Within PBE0-D3(BJ)//ωB97X-D3(BJ), the gas-phase dissociative electron attachment e⁻ + SnF(dmamp) → SnF + dmamp⁻ (dmamp: 1-dimethylamino-2-methyl-2-propoxo) (remark: not checked against measurements) is found to have a 0 K thermochemical threshold energy of 2.35 eV.
P_Ru substitution at the Σ3 (111)[1-10] STGB in CsCl-type RuAl (boundary loaded with 3.24 solute atoms per nm²) was studied in DFT-r2SCAN, where its minimum P–Ru separation equals 2.27 Å, its minimum P–Al separation equals 2.52 Å, its Bader charge on the phosphorus solute equals -1.24 e and its normal expansion relative to the clean grain boundary equals 0.00 Å.
Within r²SCAN+rVV10, the reaction SiHCl3(g) → SiHCl2* + Cl* (dissociative adsorption) at the two atoms of one dimer (bare Si and bare Si) on H-passivated Si0.25Ge0.75(001)-2×1, except at the reaction site (2.51 nm² surface cell) (remark: this method missed its lab check on barriers; one random arrangement of the alloy) is found to have a surface reaction barrier from the adsorbed reactant, E_act of 0.23 eV, a ΔETS with reactants at infinite separation as reference of -0.16 eV, an Ea,rev of 2.22 eV and an overall energy barrier (largest rise from any state to a later one) of 0.23 eV.
Within DFT-HSE06, a germanium-for-carbon substitution (GeC) in 4H-carborundum (4H structure, h site of the C sublattice, charge-neutral defect) is found to have a separation between the germanium atom and each of its 3 nearest silicon atoms of 2.15 Å, a longitudinal force constant ΦL(Ge–Si) for the 3 Si atoms nearest to Ge of 18.8 eV/Å², a distance between Ge and its 4th closest Si neighbour of 2.17 Å and a bond-stretching force constant k between Ge and its 4th closest Si atom of 17.0 eV/Å².
gaseous W(NtBu) (name: (tert-butylimido)tungsten) was studied in r²SCAN-D4//ωB97X-D3(BJ) (remark: the singlet is spin-contaminated, so the true gap is probably about twice this), where its E(singlet) − E(triplet) equals 0.00 eV.
Within DFT-r2SCAN, an In atom (bonded to 6 O; 3.85 Å from the defect) at an O vacancy holding one H (charge +1; as H on metal; the missing O was bonded to 3 In; nearest metals In at 2.1 Å, In at 2.3 Å, In at 3.1 Å, In at 3.7 Å and In at 3.9 Å) in a-In2O3 (remark: such values missed their lab check, which had only other elements; a learned potential made the glass; includes a lasting rearrangement of the glass) is found to have a nuclear quadrupole interaction constant C_Q(¹¹⁵In) of 74 MHz and an EFG tensor asymmetry of 0.42.
perovskite-type PbTiO3 (0% biaxial strain in the (001) film plane, Amm2 symmetry, axes of the pseudocubic cell with a ≤ b) was studied in DFT (LDA) (remark: the same calculation in r2SCAN+rVV10 missed its lab check; the cell is polar, so this may be a frozen ferroelectric's response; r2SCAN+rVV10 missed a lab check of how strain shifts anatase's soft mode), where its wavenumber of the soft transverse optical phonon polarised along a equals 39 cm-1, its b-axis soft-mode frequency equals 39 cm-1, its soft-mode frequency ωs in the c direction equals 31 cm-1, its fractional soft-mode contribution to ε_ion along a equals 0.90, its fractional soft-mode contribution to ε_ion along b equals 0.90 and its c-axis soft-mode contribution normalized to the c-axis ionic dielectric constant equals 0.97.
Within ωB97M-V/SMD//B3LYP-D4, the aqueous cleavage of the Si-H bond of Si(AsH2)(SiH3)(OH)-H (a cluster model of silicon with arsenic) by OH⁻ (extra explicit waters: 3, etchant: 1 M, mechanism: associative, path: alternative to the lowest found) (remark: this method missed its lab check) is found to have a ΔG‡ at 25 °C (maximum rise in G from the reactants or any prior minimum) of 58.0 kJ mol⁻¹.
Within TASK on r²SCAN geometries, C2/m β-Ga2O3 with 8.33% Mo-for-Ga substitution (3.2×10²¹ dopants per cm³) (charge-neutral periodic doping, site bonded to 6 oxygen atoms, cell fixed to the undoped r2SCAN lattice, no spin-orbit interaction) (remark: not checked against measurements) is found to have a mean energy of the majority-spin Mo d level in the conduction band (above the valence band edge) of 6.90 eV, a bottom of the majority-spin Mo d level in the conduction band (above the valence band edge) of 6.18 eV, a top of the majority-spin Mo d level in the conduction band (above the valence band edge) of 7.72 eV, a filling of the majority-spin Mo d level in the conduction band of 0.0 % and a share on Mo of the majority-spin Mo d level in the conduction band of 53 %.
Within DFT (LDA), a 5-layer stack of WS2 in AbA CaC BcB CaC AbA stacking (stacking listed bottom to top, anions in uppercase) (remark: not checked against measurements) is found to have an interplanar spacing across the van der Waals gap between layers 1 and 2 from the bottom of 2.937 Å, an interplanar spacing across the van der Waals gap between layers 2 and 3 from the bottom of 2.944 Å, an interplanar spacing across the van der Waals gap between layers 3 and 4 from the bottom of 2.944 Å and an interplanar spacing across the van der Waals gap between layers 4 and 5 from the bottom of 2.937 Å.
An Al atom (in CH3Al; bonded to C, and to 3 Ir of the surface) of reacted AlHMe2 (split into CH3Al (on Ir), H (on Ir) and CH3 (on Ir)) on pristine iridium (111) substrate (adsorption density 0.98 nm⁻²) was studied in r²SCAN on r²SCAN+rVV10 geometries (remark: other products may be lower), where its ground-state QTAIM charge of Al equals 2.11 e, its atoms-in-molecules (AIM) charge on Al with the core vacancy present and its charge counted equals 1.45 e and its core-hole-induced increase in the adsorbate's Bader electron count (overestimates CT) equals 1.51.
gaseous Ir(PMe3)⁺ (triplet, cation of: (trimethylphosphine)iridium) was studied in r²SCAN-D4//ωB97X-D3(BJ) (remark: the singlet is spin-contaminated, so the true gap is probably about twice this), where its E(singlet) − E(triplet) equals 0.23 eV.
Within r²SCAN+rVV10 + transition-state theory with a kT/h prefactor, Si dangling bond with two Si and one O back bonds near the Si(001)/SiO2 interface (1.2 Å into the Si from interface 1, total charge 0, reaction: Si• + H2 → Si-H + H) (remark: one path at one site in one model; the released atom ends up bonded, not free; the same calculation in HSE06 missed its lab check) is found to have a log10 of the zero-point-energy-corrected forward reaction frequency in Hz (s⁻¹) at 125 °C of 4.0, a log10 of the zero-point-energy-corrected forward reaction frequency in Hz (s⁻¹) at 400 °C of 7.9, a log10 k_−1 (k_−1 in s⁻¹, reverse step, ZPE-corrected) at 125 °C of -0.2 and a log10 k_−1 (k_−1 in s⁻¹, reverse step, ZPE-corrected) at 400 °C of 5.4.
Within RPBE//r²SCAN+rVV10, the etch step *AlI2 + *I → AlI3(g) (the Al is an adatom, and takes I from the terrace) on I-covered Al(111) (3.6 I atoms per nm² on the terrace) (1.10 nm² surface cell) (remark: not checked against measurements) is found to have an E_des of the gaseous product of 0.21 eV.
Within LAK + Boltzmann transport with a constant relaxation time, argentic oxide (AgO) (P4_2/mmc, #131) (relaxed using the r2SCAN functional) (remark: the same calculation in r2SCAN missed its lab check on Hall coefficients for a constant mean free path) is found to have a low-field ordinary Hall constant at 295 K for a field applied along the a direction (positive if hole-like) of -3.49 ×10⁻¹⁰ m³/C, an ordinary part of the weak-field Hall coefficient at 295 K for H//c (RH < 0 if electron-like) of 1.31 ×10⁻¹⁰ m³/C and an ordinary RH at 295 K (low-field limit, directional average, negative if electron-like) of -1.89 ×10⁻¹⁰ m³/C.
Within ωB97M-V/SMD//B3LYP-D4, the third intermediate in the aqueous cleavage of the Si-N bond of SiF3-NHSiH3 (a cluster model of silicon nitride) by water (helped by H2SO4) (3 further explicit waters, etchant at 1 mol/L, its parts already together, associative path; at this point: adduct) is found to have a bond order (Wiberg) of the Si–N linkage to the departing fragment of 0.47, a q_IAO(central Si) of 1.95 e and a net atomic charge of the leaving N from IAO population analysis of -0.93 e.